Computed values

LuSeCl [P21/m, no. 11]
functional: r2SCAN
magnetic moment per atom: 0.00 μ_B/atom

SrFeSiO4 [Cc, no. 9]
functional: r²SCAN+U
magnetic moment per atom: 0.00 μ_B/atom

Tl2MnGeTe4 [I-42m, no. 121]
functional: a test of r²SCAN+rVV10's magnetic order (no splitting calculated)
mean AM spin splitting at the HSE06 level: 0.000 eV

ordered Ta1.5Nb1.5Sn [R-3, no. 148]
functional: PBE
magnetic moment per atom: 0.00 μ_B/atom

body-centered cubic germanium [Im-3m, no. 229]
functional: r2SCAN
formation enthalpy: 0.58 eV/atom

VF3 [Fd-3m]
functional: r2SCAN
current spin polarization P (maximized over direction): 0.0 %
largest altermagnetic splitting between spin-up and spin-down bands: 0.00 eV
average AM spin splitting: 0.000 eV

RbCl3 [Pa-3]
functional: r2SCAN
mean atomic volume: 33.1 Å³/atom

ErRu2In [Fm-3m]
functional: r2SCAN
remark: 4f moments left out
magnetic moment per atom: 0.00 μ_B/atom

SrRh2Zn2 [I4/mmm]
functional: PBE
ρ_calc: 7.21 g/cm³
formation energy with respect to competing phases: 5 meV atom⁻¹
E_coh per atom: 3.37 eV/atom
density of states at the Fermi energy: 0.41 per eV per atom

ThOs4As12 (thorium osmium arsenide) [Im-3, no. 204]
functional: HSE06
computed direct gap Eg^dir: 1.14 eV

CeZnSi (cerium zinc silicide) [P63/mmc, no. 194]
functional: PBE
computed band-gap energy: 0.00 eV

LiAg3I4 [P-43m]
functional: r²SCAN+rVV10
ρ_calc: 5.14 g/cm³
formation energy with respect to competing phases: 20 meV atom⁻¹
E_coh per atom: 2.64 eV/atom